Q: What does PET-OMat-S (machine-learned potential) give for BaLiSi [P63/mmc, no. 194] (remark: doubtful: it relaxed to a cell whose proportions differ from the given one's by over 8%)?
A: The atomic volume is 28.7 Å3/atom.

Q: What does HSE06 give for MgCuP [F-43m]?
A: The atomic volume is 16.5 Å3/atom.

Q: What does GGA-PBEsol give for In2AlN3 [P-3m1, no. 164] (P = 9 GPa)?
A: The atomic volume is 10.7 Å3/atom.

Task: estimate the mBEEF result for CaPtGa2Sn [Fmm2, no. 42].
Answer: atomic volume 21.1 Å3/atom